DFT results

Compound & System & Method & Remark & ⁶⁹Ga isotropic hyperfine coupling [MHz] & ⁶⁹Ga anisotropic hyperfine parameter b (A∥ = a + 2b) [MHz] \\
\hline
wurtzite gallium mononitride & lithium at the gallium position paired with manganese at the gallium position, charge 0, spin 1, about Cs symmetry, nucleus: Ga with 4 N at 1.92 to 2.03 Å, 3.19 Å from the atom with the most spin, mean of 2 alike & DD-PBE0 on HSE06 geometries & the isotropic part lacks core polarization & 25.3 & 2.05 \\